DFT results

* trigonal S1 Se3 Ta1 V1 (#156): rev-vdW-DF2 net magnetization 0.07 Bohr magnetons per atom
* A-type Gd2O3, -1.6% biaxial strain in the (11-20) plane: HSE06 hybrid DFT (remark: doubtful: the k-points may have missed a band edge, or a crossing of bands) computed bandgap energy 5.55 eV; vs observed: unstrained Gd2O3 (cubic, Ia-3): band gap 5.4 eV
* orthorhombic Gd-Ni-Zn compound Gd2NiZn3 (#25), -0.75% uniaxial strain along [010]: DFT (PBEsol) net magnetization 2.41 Bohr magnetons per atom
* C12H12Br2Cl2CuN2 (P-1), +3% biaxial strain in the (001) plane, other dimensions held: r²SCAN+D3(BJ) maximum site-projected spin moment 0.544 Bohr magnetons
* orthorhombic Bi1 Ca2 O6 P1 (#36): DD-RSH-CAM computed minimum direct band gap 6.070 eV
* tetragonal Cu2 In2 Ni1 Rh1 Zr2 (#115): optPBE-vdW D(E) averaged from about 0.2 eV below to about 0.2 eV above E_F 0.663 states/eV per atom
* TiMo2S8 (C2/m): r²SCAN+rVV10 cell volume per atom 20.7 Å^3/atom
* cubic lithium magnesium platinum antimonide LiMgPtSb (#216): r2SCAN meta-GGA lattice constant a 6.480 Å, ρ_calc 8.497 g/cc, nearest-neighbor distance averaged over all atoms 2.806 Å; vs observed: a = 6.308 Å (filled zincblende type)